According to r2SCAN+rVV10//rev-vdW-DF2, ScCp2Cl adsorbed on Al/Sc-terminated Al3Sc(111) precovered with 2.5 (Cp) per nm² (simulation cell of 2.03 nm² in the surface plane) (remark: the same calculation in rev-vdW-DF2 missed its lab check on clean surfaces; an adsorbed state may be short-lived) has an adsorption energy E_ads (negative = bound) of -0.99 eV and a ΔΔE_ads vs. clean surface (positive = weaker binding) of 0.42 eV. According to r2SCAN+rVV10//rev-vdW-DF2, SiH3N(CH3)2 adsorbed on the silicon-terminated (112) face of tetragonal WSi2 already carrying 14.5 silicon adatoms per square nanometer (simulation cell of 1.24 nm² in the surface plane) (remark: the same calculation in rev-vdW-DF2 missed its lab check on clean surfaces; the search may have missed a lower arrangement of the layer) has an adsorption energy E_ads (negative = bound) of -1.27 eV and a ΔΔE_ads vs. clean surface (positive = weaker binding) of 0.16 eV. At the rev-vdW-DF2 level, HfCp(NMe2)3 adsorbed on bare Rh(111) (coverage 1.01 per nm², intact) (remark: the same calculation in r2SCAN+rVV10 missed its lab check; partly dissociated, with a bond stretched by over 18%) shows an adsorption energy (negative if bound) of -3.38 eV. At the rev-vdW-DF2//r2SCAN+rVV10 level, WF6 adsorbed on bare InAs(110) (coverage 0.64 per nm², intact) (remark: the same calculation in r2SCAN+rVV10 missed its lab check) shows an adsorption energy (negative if bound) of -0.40 eV. At the rev-vdW-DF2 level, AlH(CH3)2 adsorbed on Al/Ni-terminated NiAl(110) precovered with 2.4 acac per nm² (1.64 nm² cell, acac: acetylacetonate) (remark: this method missed its lab check on clean surfaces; an adsorbed state may be short-lived) shows an adsorption energy E_ads (negative = bound) of -1.60 eV. At the rev-vdW-DF2 level, CH3OH(ads) on PhEt/Mo(321) (PhEt coverage 1.2 nm⁻²) (1.67 nm² cell, PhEt: ethylbenzene) (remark: this method missed its lab check on clean surfaces) shows an adsorption energy E_ads (negative = bound) of -0.92 eV. At the vdW-DF2 level, the NO adsorption complex on clean Cu(100) (coverage 0.99 × 10¹⁴ cm⁻², molecular state) (remark: the same calculation in r2SCAN+rVV10 missed its lab check) shows an adsorption energy (negative if bound) of -0.81 eV. According to optB88-vdW//rev-vdW-DF2, SiH4 adsorbed on the Si-terminated NbSi2(10-12) surface pre-covered by 9.1 Cl nm⁻² (simulation cell of 1.53 nm² in the surface plane) (remark: the same calculation in rev-vdW-DF2 missed its lab check on clean surfaces; the surface itself rearranges; an adsorbed state may be short-lived; the layer has a lower arrangement that the search missed; the search may have missed a lower arrangement of the layer; may include a further rebuilding of the surface) has an adsorption energy E_ads (negative = bound) of -0.34 eV.